Calculated properties

compound  space group  system  method  result
chalcopyrite In0.5Ga0.5P (110) surface  -  terminated by P over InGa  r2SCAN  outer atoms move out from slab middle (P) 0.20 Å
2H-AgFeO2  P63/mmc  (10-11) surface, ending in half a plane of Fe over O  r2SCAN+U  outer atoms move out from slab middle (Fe) -0.41 Å
orthorhombic Sr2Mn2O5 (010) surface  Pbam, no. 55  terminated by half a layer of O over O and Mn  r2SCAN+U  outer atoms move out from slab middle (O) -0.25 Å
orthorhombic BaFe2Se3 (010) surface  Pmc21, no. 26  terminated by Se over Se and 2 Fe  r2SCAN+rVV10  outer atoms move out from slab middle (Se) -0.29 Å
orthorhombic Sr3In2Ge (010) surface  Cmcm, no. 63  terminated by Sr over 2 Sr  r2SCAN  outer atoms move out from slab middle (Sr) -0.02 Å
tetragonal Co3Ga2Al (100) surface  P4/mmm, no. 123  terminated by half a layer of Ga2Al over 3 Co  r2SCAN  outer atoms move out from slab middle (Ga) -0.12 Å; outer atoms move out from slab middle (Al) -0.16 Å
TiBi  P63/mmc  (10-10) surface, ending in Bi over 2 Ti  r2SCAN  outer atoms move out from slab middle (Bi) 0.11 Å
tetragonal LaPd2SbP (100) surface  P4/nmm, no. 129  terminated by LaPd2SbP over LaPd2SbP  r2SCAN  outer atoms move out from slab middle (La) -0.24 Å; outer atoms move out from slab middle (Sb) 0.26 Å; outer atoms move out from slab middle (P) 0.11 Å
orthorhombic Ba2ReO5 (101) surface  Pnma, no. 62  terminated by 2 O over Ba  r2SCAN  outer atoms move out from slab middle (O) -0.10 Å
tetragonal ordered Ba0.75Sr0.25S (110) surface  P4/mmm, no. 123  terminated by Ba3SrS4 over Ba3SrS4  r2SCAN+rVV10  outer atoms move out from slab middle (Ba) 0.01 Å; outer atoms move out from slab middle (Sr) -0.30 Å
wurtzite aluminum antimonide (21-30) surface  -  terminated by AlSb over AlSb  r2SCAN+rVV10  outer atoms move out from slab middle (Al) -0.64 Å; outer atoms move out from slab middle (Sb) 0.22 Å
cubic perovskite strontium zirconium oxide (210) surface  -  terminated by half a layer of SrO over ZrO2  r2SCAN  outer atoms move out from slab middle (Sr) -0.46 Å; outer atoms move out from slab middle (O) -0.28 Å
tetragonal ordered Cd0.2Zn0.8O (1110) surface  I-4m2, no. 119  terminated by CdZn4O5 over CdZn4O5  r2SCAN  outer atoms move out from slab middle (Zn) -0.28 Å; outer atoms move out from slab middle (Cd) -0.03 Å
arsenopyrite-type RuSbTe  P21/c  (100) surface, ending in Te over Ru  r2SCAN  outer atoms move out from slab middle (Te) -0.10 Å
orthorhombic Mg2Cu (011) surface  Fddd, no. 70  terminated by Mg over Cu  r2SCAN  outer atoms move out from slab middle (Mg) -0.02 Å
orthorhombic Y5Fe2Te2 (001) surface  Cmcm, no. 63  terminated by Te over Y  r2SCAN+rVV10  outer atoms move out from slab middle (Te) -0.06 Å
orthorhombic Sc2SbSe (100) surface  Pnma, no. 62  terminated by SbSe over Sc  r2SCAN  outer atoms move out from slab middle (Sb) -0.01 Å; outer atoms move out from slab middle (Se) 0.07 Å
Sc3P2  Pnma  (100) surface, ending in Sc over ScP  r2SCAN  outer atoms move out from slab middle (Sc) -0.35 Å
Sr3MnN3  P63/m  (10-11) surface, ending in Sr over SrN  r2SCAN  outer atoms move out from slab middle (Sr) -0.11 Å
orthorhombic ZnFeSnO4 (011) surface  Imma, no. 74  terminated by half a layer of Sn over Zn  r2SCAN  outer atoms move out from slab middle (Sn) 0.18 Å
FeB-type lanthanum monosilicide (210) surface  -  terminated by Si over La  r2SCAN  outer atoms move out from slab middle (Si) -0.16 Å
TcAl6  Cmcm  (111) surface, ending in Al over Al and 2 Al  r2SCAN  outer atoms move out from slab middle (Al) -0.15 Å
defect chalcopyrite zinc gallium selenide (110) surface  -  terminated by half a layer of GaSe2 over Se  r2SCAN  outer atoms move out from slab middle (Se) -0.02 Å; outer atoms move out from slab middle (Ga) -0.41 Å
orthorhombic barium metaniobate (110) surface  C2221, no. 20  terminated by NbO2 over BaNbO3  r2SCAN  outer atoms move out from slab middle (Nb) -0.37 Å
perovskite potassium nickel trifluoride (210) surface  -  terminated by half a layer of KF over NiF2  r2SCAN+U  outer atoms move out from slab middle (K) -0.21 Å; outer atoms move out from slab middle (F) -0.05 Å
tetragonal zirconium monosulfide (110) surface  P4/nmm, no. 129  terminated by ZrS over ZrS  r2SCAN  outer atoms move out from slab middle (Zr) -0.22 Å; outer atoms move out from slab middle (S) 0.23 Å
NiIr  C2/m  (100) surface, ending in NiIr over NiIr  r2SCAN  outer atoms move out from slab middle (Ir) -0.07 Å; outer atoms move out from slab middle (Ni) -0.02 Å
Ti4Fe5Al  P4/mmm  (101) surface, ending in TiFe over TiFe and FeAl  r2SCAN  outer atoms move out from slab middle (Ti) -0.07 Å; outer atoms move out from slab middle (Fe) -0.18 Å
orthorhombic LaMgB3O7 (221) surface  Cmme, no. 67  terminated by half a layer of O over B  r2SCAN  outer atoms move out from slab middle (O) -0.06 Å
orthorhombic Zn2PN3 (100) surface  Cmc21, no. 36  terminated by Zn over N  r2SCAN  outer atoms move out from slab middle (Zn) -0.22 Å
ThCr2Si2-type BaCo2As2 (101) surface  -  terminated by As over Co  r2SCAN  outer atoms move out from slab middle (As) 0.08 Å
Ti2Pd3  Cmcm  (001) surface, ending in Ti2Pd3 over Ti2Pd3  r2SCAN  outer atoms move out from slab middle (Ti) -0.04 Å